Simulation summary

Task: estimate the PBEsol on HSE06 geometries result for the Si-Zr pair (SiLa–ZrLa) in A-lanthanum oxide (q = +1, S = 1/2, approximate Cs symmetry) (remark: this charge is never the stable one).
Answer: total lanthanum spin population 0.20 electrons, total oxygen spin population 0.34 electrons, total silicon spin population 0.01 electrons and total zirconium spin population 0.44 electrons